* Zn4MgSe5 in I-4m2: r²SCAN+D4 directional harmonic mean hole mass ⟨1/mh*⟩⁻¹ 0.348 mₑ
* PdAs2 in C2/c: TASK directional harmonic mean hole mass ⟨1/mh*⟩⁻¹ 0.244 mₑ